{"compound": "Ba3Zn2P4", "space_group": "C2/m, #12", "method": "DFT-HSE06", "calculated minimum vertical gap between the valence and conduction bands [eV]": 0.31, "calculated E_gap with SO coupling [eV]": 0.18, "calculated SOC-corrected minimum direct gap [eV]": 0.31}
{"compound": "Tl3Pm2HoSe6", "space_group": "C2/m, #12", "method": "DFT-HSE06", "remark": "4f levels left out", "calculated minimum vertical gap between the valence and conduction bands [eV]": 2.24, "calculated E_gap with SO coupling [eV]": 1.63, "calculated SOC-corrected minimum direct gap [eV]": 2.07}
{"compound": "Ag2GaCrO4", "space_group": "P-3m1", "method": "DFT-HSE06", "calculated minimum vertical gap between the valence and conduction bands [eV]": 2.55}
{"compound": "Ca2PbCuF8", "space_group": "P-1, #2", "method": "r2SCAN+U", "calculated minimum vertical gap between the valence and conduction bands [eV]": 2.42, "calculated E_gap with SO coupling [eV]": 2.32}
{"compound": "C10H21Cl2N3OPt", "space_group": "P-1", "method": "DFT-HSE06", "calculated minimum vertical gap between the valence and conduction bands [eV]": 4.97, "calculated E_gap with SO coupling [eV]": 4.76, "calculated SOC-corrected minimum direct gap [eV]": 4.78}
{"compound": "Mg2VN3", "space_group": "Cmc21, #36", "method": "DFT-HSE06", "calculated minimum vertical gap between the valence and conduction bands [eV]": 3.42, "calculated E_gap with SO coupling [eV]": 3.06}
{"compound": "FrCuO2", "space_group": "Cmcm, #63", "method": "DFT-HSE06", "calculated minimum vertical gap between the valence and conduction bands [eV]": 3.22, "calculated E_gap with SO coupling [eV]": 2.93, "calculated SOC-corrected minimum direct gap [eV]": 3.19}
{"compound": "TlAgMnBr4", "space_group": "P21/m, #11", "method": "DFT-HSE06", "calculated minimum vertical gap between the valence and conduction bands [eV]": 3.94, "calculated E_gap with SO coupling [eV]": 3.74}
{"compound": "BaIr2F12", "space_group": "P-1", "method": "DFT-HSE06", "calculated minimum vertical gap between the valence and conduction bands [eV]": 2.06}
{"compound": "Tl2Ag2PdO6", "space_group": "C2/m, #12", "method": "DFT-HSE06", "calculated minimum vertical gap between the valence and conduction bands [eV]": 1.43, "calculated E_gap with SO coupling [eV]": 1.35, "calculated SOC-corrected minimum direct gap [eV]": 1.42}
{"compound": "Ba2ZnSi2S7", "space_group": "C2/c, #15", "method": "r2SCAN+rVV10", "calculated minimum vertical gap between the valence and conduction bands [eV]": 3.18}
{"compound": "LiPbAs", "space_group": "R-3m, #166", "method": "DFT-HSE06", "calculated minimum vertical gap between the valence and conduction bands [eV]": 0.12, "calculated E_gap with SO coupling [eV]": 0.10, "calculated SOC-corrected minimum direct gap [eV]": 0.13}